First-principles data

Crystal; Symmetry; System; Functional; Remark; Result
heterostructure of SiO2 on 4H-SiC with (11-20) substrate orientation; -; "Si atom (bonded to 4 C at 1.87 to 1.95 Å; 3.0 Å from the defect's centre; 3.8 Å into the 4H-SiC from the interface) at a Si vacancy (charge -1; spin moment 1 μB; 2.2 Å into the 4H-SiC from the interface) in a stack"; PBEsol ΔSCF on HSE06 geometries; "atoms' shifts narrowly missed their lab check; one small model of the interface; includes a wider rearrangement of the stack; atoms move off their sites; the frozen core made Si's shifts 12% too large in test molecules"; "initial-state part of the Si 2p shift (relative to the same atom without the defect) -0.24 eV; final-state (screening) part of the Si 2p shift (relative to the same atom without the defect) -0.04 eV"
Si0.5Ge0.5(100) with every dimer's Si capped by OH and its Ge by H, the OH groups on alternate sides of the row; -; "band of the Hf-O stretch of O bonded to Hf and Si (mixed with the Si-O stretch of O bonded to Hf and Si; motion of the slab's own bonds; one mode per cell) at the reacting site after the step O-H* + HfCl4 → O-HfCl3* + HCl, simulation cell of 1.2 nm²"; rev-vdW-DF2; "not checked against measurements; one random arrangement of the alloy; the product may have lower forms"; infrared intensity (per cell, field normal to the surface) 0.2 km/mol
C; Fd-3m; Ga on C's site, charge 0, spin 1/2, about C3v symmetry, nucleus: C with 4 C at 1.52 to 1.55 Å, 5.29 Å from the atom with the most spin, mean of 3 alike; DFT-HSE06; -; "isotropic ¹³C hyperfine coupling a 3.00 MHz; axial ¹³C hyperfine coupling b (A∥ = a + 2b) 1.23 MHz; net spin on the atom (in its Voronoi cell) 0.008 electrons; net s spin on the atom (in its PAW sphere) 0.001 electrons; net p spin on the atom (in its PAW sphere) 0.005 electrons"
aqueous-phase [Co(C4H5O6)(H2O)4]2+; -; "octahedral, singlet, ligand bound by 1 alcohol OH and 1 carboxyl O, protonated at alcohol O, carboxyl O and coordinated alcohol O; ligand, in any protonation state: L-tartrate"; ωB97M-V/SMD//B3LYP-D4 with no outer waters; -; "Wiberg bond order from Co to the ligand's carboxyl O 0.48; Wiberg bond order from Co to the ligand's alcohol OH 0.34; lowest Wiberg bond order from Co to water 0.30; highest Wiberg bond order from Co to water 0.37"
slab model of the orthorhombic Pca21 Hf0.5Zr0.5O2 (011) surface (free-standing, 8 cation layers); -; polar along c, Hf and Zr ordered in alternate layers, positive face carrying 2 extra OH⁻ and negative face 2 extra H⁺ per 37 Å²; LDA on r²SCAN+rVV10 geometries; "not checked against measurements; includes the effect of the field from its faces' net charge; the bare film is only metastable; it may have no barrier to the lower form; only metastable"; energy change from the bare film (per pair of charges put on the faces, taking up H2O, negative if favorable) -2.107 eV
Ga-Zn-O in the amorphous phase (Ga:Zn at. ratio 1:1); -; "Ga atom (neighbours O at 1.80, 1.85 and 1.87 Å; H at 1.57 Å; nearest metal Zn at 3.00 Å; 1.57 Å from the defect) at an O vacancy holding two H (charge 0; as two H on metals; the missing O was bonded to 2 Ga and 1 Zn; nearest metals Ga at 1.7 Å, Ga at 2.0 Å, Zn at 2.4 Å, Zn at 3.0 Å and Zn at 3.3 Å)"; LAK on r²SCAN geometries; "such values missed their lab check; a learned potential made the glass"; "quadrupole coupling C_Q of ⁷¹Ga -8.8 MHz; field-gradient asymmetry η 0.56"
amorphous mixed oxide of indium, gallium and zinc in the atomic proportions 1:2:1; -; "O atom (neighbours Ga at 1.89 Å (which has 4 O), Ga at 1.90 Å (4 O), Ga at 1.96 Å (3 O); 2.48 Å from the defect) at an O vacancy holding one H (charge 0; as H on metal; the missing O was bonded to 1 In, 1 Ga and 1 Zn; nearest metals Ga at 1.8 Å, Zn at 2.2 Å, In at 2.5 Å, Zn at 3.2 Å and Ga at 3.2 Å)"; LAK on r²SCAN geometries; "a learned potential made the glass; this form is never the stable one in HSE06"; "net s spin on the atom (in its PAW sphere) 0.012 electrons; net p spin on the atom (in its PAW sphere) 0.063 electrons"
Zn-Sn codoped zincblende GaN with 12.5% and 12.5% of the cations replaced, respectively; -; fully relaxed, single Ga36Zn6Sn6N48 SQS; DFT-r2SCAN; not checked against measurements; energy relative to the wurtzite phase -11.5 meV per formula unit
cleavage of Si3H8* into SiH3SiH2SiH2* + H* on a CoSi2(111) slab terminated by Si and pre-covered by 3.6 CO per nm²; -; A = 1.12 nm²; r²SCAN+rVV10//rev-vdW-DF2; not checked against measurements; reaction energy (each species adsorbed separately) -0.90 eV
dissociation of adsorbed HI into H* and I* on Mo(321) at an I precoverage of 6.3 nm⁻²; -; A = 1.11 nm²; harmonic transition-state theory on optB88-vdW//rev-vdW-DF2; "the same calculation in rev-vdW-DF2 missed its lab check on clean surfaces' barriers; an adsorbed state may be short-lived"; "log10 of the forward rate constant in s⁻¹ (200 °C) 12.4; log10 of the forward rate constant in s⁻¹ (300 °C) 12.5; log10 of the forward rate constant in s⁻¹ (400 °C) 12.6"
amorphous Ga-Zn oxide (Ga:Zn = 1:5); -; "Zn atom (bonded to 3 O; 3.92 Å from the defect) at an O vacancy (charge 0; the missing O was bonded to 1 Ga and 3 Zn; nearest metals Zn at 1.6 Å, Ga at 1.6 Å, Zn at 2.4 Å, Zn at 2.4 Å and Ga at 3.2 Å)"; DFT-r2SCAN; "such values missed their lab check; a learned potential made the glass"; "quadrupole coupling C_Q of ⁶⁷Zn 57.9 MHz; field-gradient asymmetry η 0.15"
the reaction HCOOH* → COOH* + H* on Rh(111) precovered with 1.9 (MeCp) per nm²; -; 1.57 nm² cell; RPBE//rev-vdW-DF2; any barrier to entering the layer is left out; energy of the transition state relative to the gas-phase reactant 0.60 eV
tantalum carbide; Fm-3m, cubic; free-standing 0.62 nm diameter [100] nanowire, 12 atoms per unit cell, composition Ta6C6, T = 300 K, transport along the wire axis; DFT-r2SCAN; not checked against measurements; "ballistic conductance (Fermi level shifted by -0.2 eV) 3.01 G₀; ballistic conductance (Fermi level shifted by -0.1 eV) 3.14 G₀; ballistic conductance (Fermi level shifted by +0.1 eV) 3.53 G₀; ballistic conductance (Fermi level shifted by +0.2 eV) 3.43 G₀"
amorphous mixed oxide of indium, gallium and zinc in the atomic proportions 1:3:6; -; "O atom (neighbours Ga at 1.94 Å (which has 4 O), Zn at 2.00 Å (5 O), Zn at 2.03 Å (4 O), In at 2.17 Å (5 O); 2.52 Å from the defect) at an O vacancy (charge +2; the missing O was bonded to 1 In, 1 Ga and 2 Zn; nearest metals Ga at 2.2 Å, Zn at 2.2 Å, Zn at 2.3 Å, In at 2.5 Å and Zn at 2.9 Å), broadening width 1 eV, energies corrected to reproduce the experimental peak in ZnO"; r²SCAN with half a core hole; "not checked against measurements; a learned potential made the glass"; "peak cross-section of the O K-edge absorption (1st of 2 peaks) 1.05 Mb; peak cross-section of the O K-edge absorption (2nd of 2 peaks) 0.51 Mb"
hexagonal La2O3; P-3m1; Si on La's site, charge -1, Cs symmetry, local vibrational mode: the 2nd highest of 2; DFT-r2SCAN; the structure may be metastable in r2SCAN; "share of the mode's kinetic energy (on an O 1.73 Å from the defect's Si, the higher in share of 2 such) 0.40; share of the mode's kinetic energy (on the defect's Si) 0.40; share of the mode's kinetic energy (on an O 1.73 Å from the defect's Si, the lower in share of 2 such) 0.12; angle of the motion from the c axis (for the defect's Si) 78 degrees"
amorphous In-Ga-Zn oxide (In:Ga:Zn = 3:2:1); -; "In atom (with a share of the trapped electrons; neighbours O at 2.17, 2.18, 2.23, 2.25 and 2.27 Å; nearest metal Ga at 2.70 Å; 4.92 Å from the defect) at an O vacancy holding one H (charge -1; as H on metal; the missing O was bonded to 1 In and 2 Ga; nearest metals Ga at 1.8 Å, In at 2.4 Å, Ga at 2.8 Å, In at 3.4 Å and Ga at 3.5 Å)"; DFT-r2SCAN; "not checked against measurements; a learned potential made the glass; it may ionize in a larger cell; metals trap two of the electrons, and in HSE06 such forms are almost never as stable as charge +1; without the cell's charged background, about 0.2 eV higher per unit of positive charge; with the core hole its sign may differ"; "initial-state In 1s binding-energy shift (relative to its element's mean in the defect-free film) -0.34 eV; initial-state In 1s binding-energy shift (relative to the same atom without the defect) -0.10 eV"
inward diffusion of O at the TiN(100) surface; -; O areal density 1.4 nm⁻², from the energetically preferred site in the top 2.15 Å to that 2.15–4.3 Å below the surface; BEEF-vdW on rescaled rev-vdW-DF2 geometries; "not checked against measurements; a host atom moved far off its site; not the effective barrier, as the route passes a lower minimum that would trap the atom"; energy of the saddle point relative to the starting site (without zero-point energy) 3.34 eV
rearranged form of amorphous Al2O3 with OH, then modified (OH replaced by Cl: 5.4 per nm²); -; recoil ejection of AlCl2 from the surface, kick along the outward normal to the group AlCl2 as a whole, which has 2 Al-O bonds to the surface and whose Al lies 1.77 Å below the highest atom, 1.11 nm² cell at 0 K; DFT-r2SCAN; "not checked against measurements; a learned potential made the glass"; frozen-atom removal energy (to take neutral AlCl2 far away with every atom frozen) 8.02 eV
wurtzite gallium nitride; P63mc, hexagonal; defect pair of cadmium substituting for gallium and silicon substituting for gallium, charge 0, C1 symmetry, atom: the defect's Si, with 4 N as neighbours; DFT-r2SCAN; the defect has a further local mode, which wasn't calculated; "on-site force constant (stiffest axis, with all other atoms held) 34.7 eV/Å²; on-site force constant (middle axis, with all other atoms held) 29.2 eV/Å²; on-site force constant (softest axis, with all other atoms held) 27.9 eV/Å²"
O vacancy with added 2 H near the interface of La-doped HfO2/SiO2 on Si(001); -; interface 2, first SiO2/HfO2 contact, 0.2 Å inside a-HfO2; DFT-HSE06; one site in one model; net spin moment (charge state +2) 0.00 μB
β-Si3N4(0001) surface terminated with 6.0 NH2 and 6.0 NH per nm²; -; "band of the bend of NH bonded to two Si (the higher in wavenumber of 2 such; one mode per cell) at the reacting site before the step N-H* + N-Hf(NH2)3* → (N)2Hf(NH2)2* + NH3 (earlier: HfCl4 binds at N-H and loses Cl as HCl, then NH3 replaces the grafted group's Cl with NH2, releasing HCl (three times)), simulation cell of 1.5 nm²"; rev-vdW-DF2; such values missed their lab check in r2SCAN+rVV10; harmonic wavenumber 1253 cm-1
V_O + N near the interface of a-Al2O3 on bixbyite In2O3(001); -; in bixbyite In2O3, 2.4 Å from interface 1; DFT-HSE06; "one site in one model; the defect moves or rebonds away from this site; includes a wider rearrangement of the stack; an unsure charge correction; this method missed its lab check"; transition level above valence band of bixbyite In2O3 (+4/0) 1.84 eV
Co_Ru substitutional defect at the Σ7 (321)[-111] symmetric tilt GB in RuAl (CsCl type); -; 1 solute atom per 1.00 nm²; RPBE; not checked against measurements; Rice-Wang change in the work of separation per solute atom (negative if embrittling) (solute at its most stable site on either fracture surface) 0.06 eV
reaction HfCp2(NH)Cl* → Hf(HCl)Cp2N* on Hf/N-terminated HfN(100); -; -; harmonic transition-state theory on RPBE//rev-vdW-DF2; "the barrier may be far too high, as the path may not begin at the reactant's lowest pose; the path's real top is probably higher; probably too high; only an estimate, as no saddle converged; a reactant or product has no intact minimum"; "log10 of the forward rate constant in s⁻¹ (200 °C) -14.6; log10 of the forward rate constant in s⁻¹ (300 °C) -9.3; log10 of the forward rate constant in s⁻¹ (400 °C) -5.6"
alpha-gallium oxide; R-3c, rhombohedral; platinum interstitial; r²SCAN with HSE06 band edges; "a lower state may be missing; an unsure finite-size correction; a charge may not be stable; the guest may have taken a host atom's site; such peaks were too low in GaN"; emission peak if radiative (hole capture at charge +3) 0.90 eV
H-Ge(111) surface with each top Ge atom singly terminated; -; "etch step (*Ge)GeF3 + H2O(g) → *GeH + GeF3(OH)(g) (H2O breaking the last Ge-Ge back bond; once the site has reacted with 2 HF), in-plane cell area of 1.25 nm²"; r²SCAN+rVV10; may include the relief of strain in an etched pit; zero-point correction to the reaction energy (from the separated reactants to the separated products) -0.04 eV
bare Co(0001) surface; -; "surface Co atom (bonded to 9 Co, and to 2 C and Ru of the adsorbate; 0.3 Å above the adsorbate-free surface's top heavy atom) beside intact adsorbed RuCp2, areal coverage of 1.19 per square nanometer"; PBEsol ΔSCF on r²SCAN+rVV10 geometries; "its lab check passed, but had no case like this; partly dissociated, with a bond stretched by over 18%; its calibration, in a metal, may not carry over; at best metastable, as a reacted form is lower; about the mean of a spin-split line"; core-level Co 2p3/2 binding energy (from the Fermi level, calibrated to one measured line) 778.28 eV
SiO2 on fully strained Si0.5Ge0.5(001) (a∥ = a_Si); -; Si dangling bond (backed by two Si and one Ge, a centre of the Pb family) near the interface, 0.9 Å into the Si0.5Ge0.5 from interface 1, total charge 0, reaction: Si• + HCl → Si-Cl + H; RPBE + transition-state theory with a kT/h prefactor; "one path at one site in one model; a route with other bond changes is lower; the released atom ends up bonded, not free; the products have a lower arrangement; not checked against measurements"; "log10 of the zero-point-corrected reverse rate per second (at 125 °C) 2.8; log10 of the zero-point-corrected reverse rate per second (at 400 °C) 7.1"
O interstitial near the amorphous HfO2/amorphous InGa3Zn2O8 interface; -; interface 1, depth 3.1 Å into a-HfO2, CN(Hf) = 1 and CN(O) = 2 for charge +2, CN(Hf) = 4 for charge -2; HISS; "one site in one model; shallow levels aren't counted; includes a wider rearrangement of the stack; the defect moves or rebonds away from this site; its depth differs with its charge"; "stable charge with the Fermi level at the VBM of amorphous InGa3Zn2O8 2 e; stable charge with the Fermi level at the CBM of amorphous InGa3Zn2O8 -2 e"
a bilayer of α-In2Se3-type In2S3 (fourfold side down) on α-In2Se3-type In2S3 (fourfold side up) in AcBbA AbBcA stacking; -; at -2% biaxial strain, sites lettered from the bottom, anions in capitals; DFT (LDA); "not checked against measurements; a layer's own planes slip at some shifts, so it may keep its form only by symmetry"; "energy relative to AcBbA BcCaB stacking 67.76 meV per unit cell; interlayer spacing between the facing atomic planes 3.639 Å"
cluster of 2 Au atoms on a single layer of 1T-SnS2; -; adsorption only, no surface reaction; DFT-PBEsol; the same calculation in r2SCAN+rVV10 missed its lab check; energy of the heaped or upright form less the flat-lying form 0.16 eV
diplatinum silicide; I4/mmm, tetragonal; free-standing 1.32 nm thick (101) film, 12-atomic-layer slab, Pt-terminated on both sides, unrelaxed spacing of 0.82 Å to the subsurface Si layer; RPBE on rescaled r²SCAN geometries; -; density of states at the Fermi level 0.391 states/(eV atom)